RPBE predicts that ordinary Al–O bond in the vicinity of the interface of amorphous Al2O3 on amorphous InGaZn4O7 (1.3 Å into the amorphous Al2O3 from interface 2, total charge 0, reaction: among the atoms of Al-O + HF, a step that breaks Ga-O, In-O, Zn-F, Zn-O, O-Al, O-H, Al-O and Al-O and forms In-O, Zn-O, O-Al, O-H, O-Al, Al-O, Al-F and Al-F) (remark: one path at one site in one model; not checked against measurements) has an initial-state energy on the reaction path, measured from the bare neutral site and isolated HF of 0.90 eV and a final-state energy on the reaction path, measured from the unreacted neutral site and isolated HF of 0.97 eV.